When matlockite-type CaFI (space group P4/nmm) is calculated with PET-MAD-S 1.6 (machine-learned potential), the polycrystalline shear modulus in the Voigt-Reuss-Hill approximation is 19.65 GPa, the Young's modulus (Voigt–Reuss–Hill average) is 49.52 GPa, the elastic modulus C$_{11}$ is 83.53 GPa, the elastic modulus C$_{12}$ is 12.84 GPa, the elastic modulus C$_{13}$ is 19.28 GPa and the elastic modulus C$_{33}$ is 47.74 GPa.
We ran DFT (PBEsol) on orthorhombic ordered Hf$_{0.5}$Ti$_{0.5}$Ge (space group Amm2) (biaxially strained by +1% in the (001) plane) and found that its longest Ti bond length in the first coordination shell is 3.047 Å and its out-of-plane strain ε$_⊥$ for the (001) orientation is -1.203 %.
We ran DFT (PBEsol) on cubic PdSe (space group Fm$\bar{3}$m) and found that its mean density of states in a window of roughly ±0.2 eV centred on E$_F$ is 0.570 states/eV per atom, its average Fermi velocity is 9.497 10⁵ m/s and its total energy with respect to the P42/m structure is 95.83 meV atom⁻¹.
We ran DFT (PBE) on tetragonal ordered GaP$_{0.5}$As$_{0.5}$ (space group P$\bar{4}$m2) and found that its calculated lowest direct bandgap is 0.748 eV. As measured, GaP0.5As0.5 (alloy, F-43m) has a smallest direct gap of 2.04 eV (polycrystal, 1e+17 carriers per cm³, 300 K, electroreflectance).
When cubic ZnY$_2$Se$_4$ (space group Fd$\bar{3}$m) is calculated with DFT (PBE), the formation energy per atom is -1.52 eV per atom.
When rhombohedral GeGa$_2$Te$_4$ (space group R$\bar{3}$m) (4.5 GPa) is calculated with r²SCAN+D3(BJ), the length of lattice vector a is 3.849 Å, the density is 7.038 g/cc, the mean nearest-neighbour (NN) spacing is 2.724 Å, the shortest Ge nearest-neighbour distance is 2.788 Å, the longest Ge bond length in the first coordination shell is 2.788 Å and the relative change in volume ΔV/V$_0$ is -10.58 %.
We ran PET-OMAD-S+D3(BJ) (machine-learned potential) on Zn2NBr (space group P3m1) and found that its bulk modulus B$_0$ is 58 GPa.
When L12 Zn$_3$Nb (space group Pm$\bar{3}$m) is calculated with MACE-MPA-0 (machine-learned potential), the lowest zone-centre optic mode frequency (negative when imaginary) is 147.6 cm^-1.